DFT results

AlRu4Ti3, (100) thin film, ~9 Å thick ({110} of the parent cubic lattice) | HSE06 (remark: doubtful: this k-mesh is coarse for a metal) | E_vac − EF 4.55 eV
cubic CoUBa2O6 [Fm-3m], Co-site In, 1 out of 4 | PBEsol+U | net μ_spin per cell 10 Bohr magnetons | largest on-site spin moment 2.562 Bohr magnetons